DFT results

[r²SCAN] Y5Cu2Sb (I4/mcm): volume-normalized absorption cross section of a small nanosphere in water (400–700 nm) = 25 μm²/μm³, volume-normalized absorption cross section of a small nanosphere in water (700–1350 nm) = 6.3 μm²/μm³
[r²SCAN] CaPdAu11 (C2/m): volume-normalized absorption cross section of a small nanosphere in water (400–700 nm) = 24 μm²/μm³, volume-normalized absorption cross section of a small nanosphere in water (700–1350 nm) = 4.3 μm²/μm³
[r²SCAN] CaZr3N4 (P63/mmc): volume-normalized absorption cross section of a small nanosphere in water (400–700 nm) = 33 μm²/μm³, volume-normalized absorption cross section of a small nanosphere in water (700–1350 nm) = 7.4 μm²/μm³
[r²SCAN] Ba2GeSi2 (C2/m): volume-normalized absorption cross section of a small nanosphere in water (400–700 nm) = 15 μm²/μm³, volume-normalized absorption cross section of a small nanosphere in water (700–1350 nm) = 6.6 μm²/μm³
[r²SCAN] Hf3Rh2Zn3 (P-62m): volume-normalized absorption cross section of a small nanosphere in water (400–700 nm) = 16 μm²/μm³, volume-normalized absorption cross section of a small nanosphere in water (700–1350 nm) = 4.0 μm²/μm³
[r2SCAN+rVV10] BaCaCuSb2 (Cmc2_1): volume-normalized absorption cross section of a small nanosphere in water (400–700 nm) = 11 μm²/μm³, volume-normalized absorption cross section of a small nanosphere in water (700–1350 nm) = 10 μm²/μm³
[r²SCAN] Hf5Sn3Se (P6_3/mcm): volume-normalized absorption cross section of a small nanosphere in water (400–700 nm) = 13 μm²/μm³, volume-normalized absorption cross section of a small nanosphere in water (700–1350 nm) = 5.4 μm²/μm³
[r²SCAN] CoAl3 (C2/m): volume-normalized absorption cross section of a small nanosphere in water (400–700 nm) = 8.4 μm²/μm³, volume-normalized absorption cross section of a small nanosphere in water (700–1350 nm) = 4.9 μm²/μm³
[r²SCAN] TaNb6Ge (R-3m): volume-normalized absorption cross section of a small nanosphere in water (400–700 nm) = 13 μm²/μm³, volume-normalized absorption cross section of a small nanosphere in water (700–1350 nm) = 3.3 μm²/μm³
[r²SCAN] Y2MnRu3 (R-3m): volume-normalized absorption cross section of a small nanosphere in water (400–700 nm) = 13 μm²/μm³, volume-normalized absorption cross section of a small nanosphere in water (700–1350 nm) = 3.2 μm²/μm³
[r²SCAN] Co2RuGa3 (P4/mmm): volume-normalized absorption cross section of a small nanosphere in water (400–700 nm) = 18 μm²/μm³, volume-normalized absorption cross section of a small nanosphere in water (700–1350 nm) = 6.2 μm²/μm³
[r²SCAN] Cu8Al2Ge (C2/m): volume-normalized absorption cross section of a small nanosphere in water (400–700 nm) = 20 μm²/μm³, volume-normalized absorption cross section of a small nanosphere in water (700–1350 nm) = 2.9 μm²/μm³
[r²SCAN] SrAuIn5 (P4/mmm): volume-normalized absorption cross section of a small nanosphere in water (400–700 nm) = 13 μm²/μm³, volume-normalized absorption cross section of a small nanosphere in water (700–1350 nm) = 3.1 μm²/μm³
[r²SCAN] NbRh3Al2 (P4/mmm): volume-normalized absorption cross section of a small nanosphere in water (400–700 nm) = 14 μm²/μm³, volume-normalized absorption cross section of a small nanosphere in water (700–1350 nm) = 5.4 μm²/μm³
[r²SCAN] Pd6GeSb2 (P-62m): volume-normalized absorption cross section of a small nanosphere in water (400–700 nm) = 17 μm²/μm³, volume-normalized absorption cross section of a small nanosphere in water (700–1350 nm) = 5.2 μm²/μm³
[r²SCAN] CaPdCuGa (R3m): volume-normalized absorption cross section of a small nanosphere in water (400–700 nm) = 38 μm²/μm³, volume-normalized absorption cross section of a small nanosphere in water (700–1350 nm) = 4.8 μm²/μm³